r2SCAN meta-GGA predicts that orthorhombic perovskite CaHfO₃ has an abs(C_Q) for Hf of 427 MHz and a highest nuclear quadrupole resonance frequency of hafnium of 88.8 MHz.

r2SCAN meta-GGA gives monoclinic As1 Ca1 O5 Sc1 [C2/c, #15] an abs(C_Q) for Sc of 61.8 MHz, a highest nuclear quadrupole resonance frequency of scandium of 13.2 MHz, an electric field gradient (EFG) V_zz at arsenic nuclei of 1.84 ×10²¹ V/m², an asymmetry parameter of the electric field gradient at As of 0.81, an abs(C_Q) for As of 13.8 MHz and a highest nuclear quadrupole resonance frequency of arsenic of 7.61 MHz.

r2SCAN meta-GGA predicts that tetragonal Ir1 Mg1 O6 Ta1 [P4₂nm, #102] has an abs(C_Q) for Ta of 1154 MHz and a highest nuclear quadrupole resonance frequency of tantalum of 242 MHz.

r2SCAN meta-GGA predicts that corundum-type Ga₂O₃ has an abs(C_Q) for O of 3.21 MHz and a highest nuclear quadrupole resonance frequency of oxygen of 0.904 MHz.

r2SCAN meta-GGA gives cubic Ca2 H1 N1 [Fd3̄m, #227] an abs(C_Q) for N of 0.547 MHz, a highest nuclear quadrupole resonance frequency of nitrogen of 0.410 MHz, an electric field gradient (EFG) V_zz at hydrogen nuclei of -0.01 ×10²¹ V/m², an asymmetry parameter of the electric field gradient at H of 0.00, an abs(C_Q) for H of 0.0007 MHz and a highest nuclear quadrupole resonance frequency of hydrogen of 0.0005 MHz.

r2SCAN meta-GGA predicts that tetragonal As5 Sc4 Ti1 [I4/m, #87] has an abs(C_Q) for Ti of 10.3 MHz and a highest nuclear quadrupole resonance frequency of titanium of 2.22 MHz.

r2SCAN meta-GGA predicts that tetragonal Al4 Ga4 Mg1 [I4/mmm, #139] has an abs(C_Q) for Ga of 9.62 MHz, a highest nuclear quadrupole resonance frequency of gallium of 5.18 MHz, an electric field gradient (EFG) V_zz at aluminum nuclei of -0.62 ×10²¹ V/m², an asymmetry parameter of the electric field gradient at Al of 0.10, an abs(C_Q) for Al of 2.21 MHz and a highest nuclear quadrupole resonance frequency of aluminum of 0.663 MHz.

r2SCAN meta-GGA predicts that Ca2MnAlSe5 [Cmc21] has an abs(C_Q) for Al of 4.83 MHz and a highest nuclear quadrupole resonance frequency of aluminum of 1.39 MHz.

r2SCAN meta-GGA predicts that Mg2Ag5In [Pbam] has an abs(C_Q) for In of 53.3 MHz and a highest nuclear quadrupole resonance frequency of indium of 8.88 MHz.

r2SCAN meta-GGA predicts that triclinic Li4 Nb1 O12 Te2 Zr1 [P1, #1] has an abs(C_Q) for Nb of 54.1 MHz and a highest nuclear quadrupole resonance frequency of niobium of 9.02 MHz.

r2SCAN meta-GGA predicts that Gd2Ti2O7 [Fd-3m] has an abs(C_Q) for Ti of 22.0 MHz and a highest nuclear quadrupole resonance frequency of titanium of 4.71 MHz.

r2SCAN+U gives SrMnSbO6 [P312] an abs(C_Q) for Mn of 13.0 MHz, a highest nuclear quadrupole resonance frequency of manganese of 3.89 MHz, an electric field gradient (EFG) V_zz at antimony nuclei of 3.75 ×10²¹ V/m², an asymmetry parameter of the electric field gradient at Sb of 0.00, an abs(C_Q) for Sb of 49.3 MHz and a highest nuclear quadrupole resonance frequency of antimony of 14.8 MHz.

r2SCAN meta-GGA gives tetragonal Ru4 Sc1 Sn3 [I4/mmm, #139] an abs(C_Q) for Ru of 10.0 MHz and a highest nuclear quadrupole resonance frequency of ruthenium of 3.01 MHz.

r2SCAN meta-GGA predicts that rhombohedral Ba1 Ca2 Ga2 Mg2 [R3̄m, #166] has an abs(C_Q) for Ca of 0.221 MHz, a highest nuclear quadrupole resonance frequency of calcium of 0.047 MHz, an electric field gradient (EFG) V_zz at magnesium nuclei of 2.58 ×10²¹ V/m², an asymmetry parameter of the electric field gradient at Mg of 0.00, an abs(C_Q) for Mg of 12.4 MHz and a highest nuclear quadrupole resonance frequency of magnesium of 3.72 MHz.

r2SCAN meta-GGA gives tetragonal Cu2 Ge4 Nb1 Ti1 [P4mm, #99] an abs(C_Q) for Nb of 18.3 MHz, a highest nuclear quadrupole resonance frequency of niobium of 3.06 MHz, an electric field gradient (EFG) V_zz at copper nuclei of 1.75 ×10²¹ V/m², an asymmetry parameter of the electric field gradient at Cu of 0.01, an abs(C_Q) for Cu of 9.30 MHz and a highest nuclear quadrupole resonance frequency of copper of 4.65 MHz.

r2SCAN meta-GGA predicts that monoclinic In1 O5 Sr1 Ta1 [C2/c, #15] has an abs(C_Q) for In of 113 MHz, a highest nuclear quadrupole resonance frequency of indium of 18.7 MHz, an electric field gradient (EFG) V_zz at tantalum nuclei of -13.7 ×10²¹ V/m², an asymmetry parameter of the electric field gradient at Ta of 0.91, an abs(C_Q) for Ta of 1047 MHz and a highest nuclear quadrupole resonance frequency of tantalum of 204 MHz.

r2SCAN meta-GGA predicts that Ba2AgO2Cl2 [I4/mmm] has an abs(C_Q) for Cl of 0.540 MHz and a highest nuclear quadrupole resonance frequency of chlorine of 0.270 MHz.

r2SCAN meta-GGA predicts that Ni3In [P63/mmc] has an abs(C_Q) for In of 11.2 MHz and a highest nuclear quadrupole resonance frequency of indium of 1.82 MHz.

r2SCAN meta-GGA predicts that monoclinic Cu2 Pd2 V1 [C2/m, #12] has an abs(C_Q) for Pd of 81.1 MHz, a highest nuclear quadrupole resonance frequency of palladium of 24.3 MHz, an electric field gradient (EFG) V_zz at copper nuclei of -1.58 ×10²¹ V/m², an asymmetry parameter of the electric field gradient at Cu of 0.59, an abs(C_Q) for Cu of 8.40 MHz and a highest nuclear quadrupole resonance frequency of copper of 4.44 MHz.

r2SCAN+U+rVV10 gives monoclinic Br6 Co2 Cu1 [C2/c, #15] an abs(C_Q) for Co of 20.6 MHz and a highest nuclear quadrupole resonance frequency of cobalt of 4.39 MHz.

r2SCAN+rVV10 predicts that monoclinic Ca1 Cl8 Pb2 Sr1 [P2/m, #10] has an abs(C_Q) for Ca of 0.895 MHz, a highest nuclear quadrupole resonance frequency of calcium of 0.185 MHz, an electric field gradient (EFG) V_zz at lead nuclei of 5.62 ×10²¹ V/m² and an asymmetry parameter of the electric field gradient at Pb of 0.60.

r2SCAN meta-GGA predicts that Sc4Ru2Zn [R-3m] has an abs(C_Q) for Zn of 0.418 MHz and a highest nuclear quadrupole resonance frequency of zinc of 0.125 MHz.

r2SCAN+U gives BaInCr2O8 [P-3] an abs(C_Q) for In of 103 MHz, a highest nuclear quadrupole resonance frequency of indium of 17.0 MHz, an electric field gradient (EFG) V_zz at chromium nuclei of 5.11 ×10²¹ V/m², an asymmetry parameter of the electric field gradient at Cr of 0.26, an abs(C_Q) for Cr of 18.5 MHz and a highest nuclear quadrupole resonance frequency of chromium of 9.37 MHz.

r2SCAN meta-GGA predicts that cubic Bi2 O7 Ti2 [Fd3̄m, #227] has an abs(C_Q) for Ti of 16.1 MHz and a highest nuclear quadrupole resonance frequency of titanium of 3.46 MHz.